DFT results

Crystal & Symmetry & Method & Largest Zr–ligand distance in the first coordination shell [angstrom] \\
\hline
Zr2Si & Pnma & r2SCAN & 3.272 \\